DFT results

r2SCAN on HSE06 geometries gives the niobium–lanthanum complex (NbHf–LaHf) in baddeleyite-type HfO2 (charge -1, spin 1/2, about C1 symmetry, nucleus: La with 7 O at 2.25 to 2.44 Å, part of the defect, 3.34 Å from the atom with the most spin) a net spin on the atom (in its Voronoi cell) of 0.002 electrons.